Calculated properties

According to r2SCAN+U+rVV10, PbVOBr$_4$ (C2, monoclinic) has a magnetic moment of 0.0 μB/atom.
At the r2SCAN+U level, Ni3Mn2V(PO4)6 (R3) shows a magnetic moment of 0.4 μB/atom.
According to DFT (r2SCAN), AgRhF6 (P-1) has a magnetic moment of 0.2 μB/atom.
At the r2SCAN+rVV10 level, Cs$_2$IrBr$_4$Cl$_2$ (I4/mmm, tetragonal) shows a magnetic moment of 0.1 μB/atom.